Calculated properties

| Formula | System | Method | Remark | Shortest bond length Si-N [Å] | Longest bond length Si-N [Å] | Bond length Si-C (to the adsorbate) [Å] |
|---|---|---|---|---|---|---|
| bare β-Si3N4(0001) | surface Si atom (bonded to 3 N, and to C of the adsorbate; 0.2 Å below the adsorbate-free surface's top heavy atom) beside intact adsorbed Ru(EtCp)2, coverage 0.67 per nm² | r²SCAN+rVV10 | the surface is metastable, as it has a lower form; partly dissociated, with a bond stretched by over 18% | 1.64 | 1.85 | 1.90 |